DFT results

## Ir₅PuLa₁₂O₃₆ (P-1, #2)
r2SCAN results
site magnetic moment (max.): 1.13 μ_B
magnetisation μ_0M: 0.04 T
energy change from FM to the most stable non-FM ordering: -12 meV per magnetic atom

## Cr₂AgF₇ (Imma, #74)
HSE06 results
calculated min. direct gap: 3.58 eV